{"formula": "NiPS3", "sg": "R-3", "case": "at 600 K", "xc": "r2SCAN+rVV10", "ω at 50% κph accumulation (100 nm grains) [cm⁻¹]": 70, "ω at 90% κph accumulation (100 nm grains) [cm⁻¹]": 127}
{"formula": "BaGeTeO6", "sg": "P312", "case": "at 300 K", "xc": "r²SCAN", "ω at 50% κph accumulation (100 nm grains) [cm⁻¹]": 94, "ω at 90% κph accumulation (100 nm grains) [cm⁻¹]": 298}
{"formula": "spinel AgInCr4S8", "case": "at 300 K", "xc": "r²SCAN", "ω at 50% κph accumulation (100 nm grains) [cm⁻¹]": 63, "ω at 90% κph accumulation (100 nm grains) [cm⁻¹]": 196}
{"formula": "Ba2Lu2O5", "sg": "Ima2", "case": "at 300 K", "xc": "r²SCAN", "ω at 50% κph accumulation (100 nm grains) [cm⁻¹]": 46, "ω at 90% κph accumulation (100 nm grains) [cm⁻¹]": 237}
{"formula": "Ba2AlH7", "sg": "C2/c", "case": "at 300 K", "xc": "r²SCAN", "ω at 50% κph accumulation (100 nm grains) [cm⁻¹]": 49, "ω at 90% κph accumulation (100 nm grains) [cm⁻¹]": 95}
{"formula": "KGeON", "sg": "Pca2_1", "case": "at 600 K", "xc": "r²SCAN", "ω at 50% κph accumulation (100 nm grains) [cm⁻¹]": 70, "ω at 90% κph accumulation (100 nm grains) [cm⁻¹]": 390}
{"formula": "LaY7O12", "sg": "I2_12_12_1", "case": "at 300 K", "xc": "r²SCAN", "ω at 50% κph accumulation (100 nm grains) [cm⁻¹]": 69, "ω at 90% κph accumulation (100 nm grains) [cm⁻¹]": 175}
{"formula": "Ca2AlCrO5", "sg": "Ima2", "case": "at 600 K", "xc": "r2SCAN+U", "ω at 50% κph accumulation (100 nm grains) [cm⁻¹]": 101, "ω at 90% κph accumulation (100 nm grains) [cm⁻¹]": 510}